| Formula | Space group | Theory | Principal component of the electric field gradient at the bismuth site [×10²¹ V/m²] | EFG asymmetry parameter η at the Bi site | Bi NQCC (absolute value) [MHz] | Maximum bismuth nuclear quadrupole resonance (NQR) frequency [MHz] |
|---|---|---|---|---|---|---|
| BiY6As4 | Cmcm | r2SCAN+rVV10 | -26.3 | 0.76 | 269 | 42.6 |